Calculated properties

a regular Si-Si bond with added H near the interface of nitrided SiO2 on Si(001), 1.2 Å into the Si from interface 1; HISS (remark: one site in one model; not checked against measurements); passivation energy relative to H2 molecules (negative if exothermic) with the Fermi level at Si midgap 0.45 eV
cubic MgAg2Cd (space group Fm-3m, cubic), r2SCAN-optimized geometry; r²SCAN + Boltzmann transport with a constant mean free path (remark: this method missed its lab check); apparent Hall density at T = 295 K based on the magnitude of the average RH 10.4 ×10²² cm⁻³; Hall mobility at 295 K normalized to a 1 nm mean free path 0.638 cm²/(V s)
the reaction CH3CHC* → CH2CHC* + H* on Mo(110); r²SCAN+rVV10//rev-vdW-DF2 (remark: not checked against measurements); reaction energy with each species adsorbed separately -0.63 eV
4H-SiC, Ti_Si center, 4H polytype, charge -1, spin 1/2, on the quasi-cubic site of Si, about C1 symmetry, nucleus: Si with 4 C at 1.84 to 1.90 Å, 3.18 Å from the atom with the most spin, the lower in isotropic coupling's size of 2 such; HSE06 (remark: not fully relaxed; sensitive to the k-mesh; the isotropic part lacks core polarization); ²⁹Si A-tensor principal component of least magnitude -25.2 MHz; ²⁹Si hyperfine parameter A2 (principal values ordered by magnitude) -25.5 MHz; silicon-29 hyperfine interaction along the principal axis of strongest coupling -28.5 MHz
the gas-phase reaction (CH3)3CNH2 → CH3C(CH2)CH3 + NH3; CCSD(T)//PBE0-D3(BJ) (remark: the same calculation in ωB97M-V missed its lab check on main-group barriers); ΔH‡ at 298 K for one step 291.7 kJ/mol
bare (100)-oriented silicon surface with asymmetric dimers in a primitive (2×2) pattern, C atom (in C6H7; bonded to H and 2 C; one of 4 alike) of reacted Pt(MeCp)Me3 (split into C8H13Pt (on Si) and CH3 (on Si)), areal coverage of 0.85 per square nanometer; r²SCAN ΔSCF on r²SCAN+rVV10 geometries (remark: not checked against measurements; other products may be lower); initial-state part of the C 1s shift (relative to C bonded to H, 2 C and Pt in gaseous Pt(MeCp)Me3, 1.43, 1.43 and 2.33 Å from its heavy neighbours) 1.01 eV
bond scission in a free TaCl(NH2) molecule to form TaCl and NH2; PBE0-D3(BJ)//ωB97X-D3(BJ) (remark: not checked against measurements; a ground state's spin is unsure); BDE at 0 K 4.65 eV
gaseous CH2Br2, name: dibromomethane; ωB97X-D3(BJ); charge on the C atom from Hirshfeld population analysis (HPA) -0.07 e; Hirshfeld charge per H atom 0.07 e; Hirshfeld charge per Br atom -0.03 e